Simulation summary

a single Mn adatom on θ-TaN(0001), with a full layer of NH in the places of the next N by r2SCAN+rVV10 (remark: this method missed its lab check on barriers; the program warned about an electronic state; the slab's magnetism may be an artefact; an idealized termination) -> minimum activation energy for surface diffusion by hopping 0.658 eV
diamond-cubic germanium [No. 227], divacancy (V2), at the measured lattice, charge -1, spin 1/2, about Cs symmetry, nucleus: Ge with 4 Ge at 2.45 to 2.50 Å, 2.5 Å from the atom with the most spin, mean of 2 alike, the lower in isotropic coupling's size of 2 such by HSE06 (remark: this charge is never the stable one; may be spin-contaminated; the isotropic part lacks core polarization) -> ⁷³Ge Fermi contact hyperfine interaction -11.0 MHz, ⁷³Ge dipolar hyperfine constant T (A∥ = a_iso + 2T) -2.43 MHz